First-principles data

monoclinic K₂HgCl₄(010) [C2/m], 8.3 Å thick by PBEsol => surface energy σ 0.15 J m⁻²
monoclinic La₂AlSi(100) [P2₁/m], 11.7 Å thick by r2SCAN+SOC (remark: doubtful: it includes the strain energy of another functional's geometry) => surface energy σ 1.13 J m⁻²
Ag2Cu7 [P-31m], (11-20) surface, 6.8 Å film by HSE06 (remark: doubtful: it includes the strain energy of another functional's geometry) => surface energy σ 1.20 J m⁻²
rhombohedral VCo₃(0001) [R3̄m], 8.0 Å thick by MEAM (force field) => surface energy σ 2.13 J m⁻²
tetragonal FeNi₅(110) [P4/mmm], 6.9 Å thick by r2SCAN => surface energy σ 2.52 J m⁻²
tetragonal Cs₂SnCl₃Br(100) [I4mm], 8.2 Å thick by r2SCAN+SOC (remark: doubtful: it includes the strain energy of another functional's geometry) => surface energy σ 0.13 J m⁻²
rhombohedral LuSF(112̄0) [R3̄m], 7.8 Å thick by PET-OMat-S (machine-learned potential) => surface energy σ 0.66 J m⁻²
tetragonal ScV₄Ru₅(110) [P4/mmm], 8.5 Å thick by r2SCAN => surface energy σ 2.32 J m⁻²
GeSiO4 [Cmmm], (010) surface, 6.1 Å film by PET-OMat-S (machine-learned potential) => surface energy σ 0.69 J m⁻²
tetragonal Ca₂Ag(100) [I4/mmm], 7.3 Å thick by HISS (remark: doubtful: it includes the strain energy of another functional's geometry) => surface energy σ 0.67 J m⁻²
tetragonal YSc₄Pd₅(110) [P4/mmm], 7.0 Å thick by PET-OMAD-S (machine-learned potential) => surface energy σ 1.18 J m⁻²
tetragonal MoFe₄(100) [I4/m], 9.6 Å thick by MACE-MPA-0 (machine-learned potential) => surface energy σ 2.79 J m⁻²